Crystal; Case; Functional; Remark; ¹⁷O quadrupolar coupling constant C_Q [MHz]; η (EFG)
non-crystalline InGaZnO4; O atom (bonded to 1 In, 1 Ga and 1 Zn at 1.82 to 2.25 Å), quenched sample no. 5, free of defects; r2SCAN; "such values missed their lab check; a learned potential made the glass"; 4.14; 0.78